Calculated properties

Calculations on an O atom (neighbours In at 2.03 Å (which has 5 O), In at 2.04 Å (5 O), In at 2.36 Å (6 O); 3.99 Å from the defect) at an O vacancy (charge 0; the missing O was bonded to 1 In, 1 Ga and 2 Zn; nearest metals In at 1.6 Å, Zn at 1.8 Å, Ga at 2.3 Å, Zn at 2.8 Å and Ga at 3.4 Å) in a-InGaZnO4 (cooling rate 270 K/ps) with r²SCAN with half a core hole (remark: such values missed their lab check; a learned potential made the glass) yield an E_onset(with defect) − E_onset(without defect) for the same atom's O K-edge absorption of -0.08 eV and an O K-edge XAS centroid shift vs. the same atom in the defect-free structure of 0.10 eV.